Calculated properties

When chlorine abstraction from adsorbed Al(N(CH3)2)3Cl by the aluminum/cobalt-terminated (110) face of CoAl to leave Al(N(CH3)2)3 and Cl on the surface is calculated with rev-vdW-DF2 (remark: this method missed its lab check), the barrier height from the adsorbed reactant to the transition state is 0.48 eV.
When the CH3N(CH)N* fragmentation step giving CH3NN* + CH* on an Pt(111) slab is calculated with RPBE//rev-vdW-DF2, the barrier height from the adsorbed reactant to the transition state is 0.72 eV.
We ran rev-vdW-DF2 on the reaction Ti(NH3)Br2* → TiBr2* + NH3* on N/Ti-terminated TiN(100) (remark: this method missed its lab check) and found that its barrier height from the adsorbed reactant to the transition state is 0.23 eV.
When SiCl2SiCl3* → SiCl3* + SiCl2* on the Sc/Si-terminated ScSi(010) surface (lattice parameters c < a < b) is calculated with RPBE//rev-vdW-DF2 (remark: a bond is so stretched that an adsorbate may be little more than its pieces; only an estimate, as no saddle converged; further bonds break past the saddle), the barrier height from the adsorbed reactant to the transition state is 0.00 eV.
We ran RPBE//rev-vdW-DF2 on the reaction Ti(N(CH3)2)2(Cp)* → Ti(N(CH3)2)2* + (Cp)* on Al-terminated γ-TiAl(110) (remark: the saddle has no imaginary mode on a rigid slab; DFT didn't follow the whole path) and found that its barrier height from the adsorbed reactant to the transition state is 1.22 eV.
When the reaction cyclo[CH2CH2CH2CHCHCH]* → chd* + H* on Mo/N-terminated β-Mo2N(001) (chd: 1,3-cyclohexadiene) is calculated with RPBE//rev-vdW-DF2, the barrier height from the adsorbed reactant to the transition state is 0.42 eV.
We ran optB88-vdW//rev-vdW-DF2 on the loss of one Cl atom from adsorbed BH2Cl to the Ru(0001) surface, leaving BH2* and Cl* (remark: the same calculation in rev-vdW-DF2 missed its lab check) and found that its barrier height from the adsorbed reactant to the transition state is 0.29 eV and its TS energy vs. gas-phase reactant is -2.14 eV.
We ran RPBE//rev-vdW-DF2 on the reaction Al(iPr-amd)(CH3)* → Al(iPr-amd)* + CH3* on Cu(111) (iPr-amd: N,N'-diisopropylacetamidinate) and found that its barrier height from the adsorbed reactant to the transition state is 0.58 eV.
We ran RPBE//rev-vdW-DF2 on the reaction Ru(CH3C(O)CC(CH3)O)(acac)(CO)2* → Ru(acac)(CO)2* + CH3C(O)CC(CH3)O* on Al-terminated RuAl(100) (acac: acetylacetonate) (remark: a bond is so stretched that an adsorbate may be little more than its pieces; the barrier may be too low, as DFT didn't follow the whole path) and found that its barrier height from the adsorbed reactant to the transition state is 0.51 eV.
When the reaction B2* → 2 B* on Si-terminated MnP-type RhSi(011) (axes b < a < c) is calculated with RPBE//rev-vdW-DF2 (remark: the saddle has no imaginary mode on a rigid slab), the barrier height from the adsorbed reactant to the transition state is 1.30 eV.
When the reaction SiF3* → SiF2* + F* on Si-terminated hexagonal MoSi2(10-11) is calculated with RPBE//rev-vdW-DF2, the barrier height from the adsorbed reactant to the transition state is 0.11 eV.
We ran rev-vdW-DF2 on NO(a) → N(a) + O(a) on the Si-terminated (111) face of the C54 polymorph of TiSi2 (remark: this method missed its lab check) and found that its barrier height from the adsorbed reactant to the transition state is 0.06 eV.
We ran rev-vdW-DF2 on the surface reaction CHOH_ads → HCO_ads + H_ads on IrAl(110), Al/Ir termination (remark: this method missed its lab check) and found that its barrier height from the adsorbed reactant to the transition state is 0.38 eV.
When the reaction Rh(cyclo[CH2CH2CHCHCH2CHCHCH])(Cp)* → Rh(Cp)* + cyclo[CH2CH2CHCHCH2CHCHCH]* on Rh(211) is calculated with optB88-vdW//rev-vdW-DF2 (remark: the same calculation in rev-vdW-DF2 missed its lab check; the barrier may be far too high, as the path may not begin at the reactant's lowest pose), the barrier height from the adsorbed reactant to the transition state is 0.84 eV.
When the dissociation of Al(CH3CH(CH2)CH3)Br* into Al(CH3CH(CH2)CH3)* and Br* on Al/Sc-terminated Al3Sc(111) is calculated with optB88-vdW//rev-vdW-DF2 (remark: the same calculation in rev-vdW-DF2 missed its lab check), the barrier height from the adsorbed reactant to the transition state is 0.11 eV.
When the elementary step SiClN(CH3)2* + * → SiN(CH3)2* + Cl* on TaSi2(10-12) with Si termination is calculated with RPBE//rev-vdW-DF2, the barrier height from the adsorbed reactant to the transition state is 0.56 eV.
When the loss of one H atom from adsorbed CH3CHC(O)CHCCC to the Ir(211) surface, leaving CH2CHC(O)CHCCC* and H* is calculated with RPBE//rev-vdW-DF2, the barrier height from the adsorbed reactant to the transition state is 0.75 eV.
We ran rev-vdW-DF2 on the reaction iPr-amd* → CH3CH(CH3)NC(CH2)NCH(CH3)CH3* + H* on Si-terminated CoSi2(111) (iPr-amd: N,N'-diisopropylacetamidinate) (remark: this method missed its lab check) and found that its barrier height from the adsorbed reactant to the transition state is 0.74 eV.
We ran optB88-vdW//rev-vdW-DF2 on the CHNH2* fragmentation step giving NH2* + CH* on an W(110) slab (remark: the same calculation in rev-vdW-DF2 missed its lab check) and found that its barrier height from the adsorbed reactant to the transition state is 0.44 eV.
We ran rev-vdW-DF2 on the reaction RhCp(CO)* → Rh(CO)* + (Cp)* on Al/Rh-terminated RhAl(110) (remark: this method missed its lab check) and found that its barrier height from the adsorbed reactant to the transition state is 0.88 eV.
We ran optB88-vdW//rev-vdW-DF2 on the dissociation of adsorbed RuCl2(CO)3 into adsorbed RuCl2(CO)2 and adsorbed CO on the Ru/Si-terminated (110) surface of CsCl-type RuSi (remark: the same calculation in rev-vdW-DF2 missed its lab check) and found that its barrier height from the adsorbed reactant to the transition state is 0.44 eV and its TS energy vs. gas-phase reactant is -2.65 eV.
We ran RPBE//rev-vdW-DF2 on the dissociation of adsorbed Nb(CO)4 into adsorbed Nb(CO)3 and CO on the Si-terminated NbSi2(10-12) surface (remark: the surface itself rearranges) and found that its barrier height from the adsorbed reactant to the transition state is 0.29 eV.
We ran RPBE//rev-vdW-DF2 on the reaction SiI4* → SiI3* + I* on Si-terminated TiSi(210) (axes b < c < a) (remark: an adsorbate has partly split; it probably has a faster way to split) and found that its barrier height from the adsorbed reactant to the transition state is 0.07 eV.
We ran optB88-vdW//rev-vdW-DF2 on P2* -> 2 P* on Si-terminated Mo3Si(110) (remark: the same calculation in rev-vdW-DF2 missed its lab check; a bond is so stretched that an adsorbate may be little more than its pieces) and found that its barrier height from the adsorbed reactant to the transition state is 0.24 eV.
When the reaction SiH3Cl* → SiH3* + Cl* on Ni/Si-terminated NiSi(111) precovered with 2.6 Si per nm² (1.16 nm² cell) is calculated with rev-vdW-DF2 (remark: this method missed its lab check on clean surfaces' barriers; the path may rise further; only an estimate, as no saddle converged), the barrier height from the adsorbed reactant to the transition state is 0.47 eV, the reverse barrier height, Eb,rev, from products at infinite separation on the surface is 1.24 eV and the TS energy vs. gas-phase reactant is 0.14 eV.
We ran r2SCAN+rVV10//rev-vdW-DF2 on BN* → B* + N* on Si-terminated NiSi2(111) (remark: the same calculation in rev-vdW-DF2 missed its lab check; the surface itself rearranges) and found that its barrier height from the adsorbed reactant to the transition state is 2.49 eV.
We ran r2SCAN+rVV10//rev-vdW-DF2 on the reaction Al(N(CH3)2)2* → Al(N(CH3)2)* + N(CH3)2* on Al-terminated Al3Ta(110) (remark: the same calculation in rev-vdW-DF2 missed its lab check) and found that its barrier height from the adsorbed reactant to the transition state is 1.17 eV.
When scission of SiH2I2* into SiHI2* and H* on the (100) face of the δ phase of Ni2Si terminated by Ni (axes b < a < c) is calculated with RPBE//rev-vdW-DF2 (remark: an adsorbate has partly split; it probably has a faster way to split; the top lies below the separated reactants or products), the barrier height from the adsorbed reactant to the transition state is -0.07 eV.
When the reaction C2* → 2 C* on Si-terminated IrSi(011) (axes b < a < c) is calculated with rev-vdW-DF2 (remark: this method missed its lab check; a lower path, on which other bonds change too, may exist), the barrier height from the adsorbed reactant to the transition state is 2.48 eV.
We ran r2SCAN+rVV10//rev-vdW-DF2 on surface decomposition of SiBrI3* to SiI3* + Br* on the Si termination of tetragonal-phase WSi2(112) (remark: the same calculation in rev-vdW-DF2 missed its lab check; an adsorbate has partly split; the barrier may be far too high, as the path may not begin at the reactant's lowest pose; the saddle is mainly another motion than the bond's breaking; further bonds break past the saddle) and found that its barrier height from the adsorbed reactant to the transition state is 1.02 eV.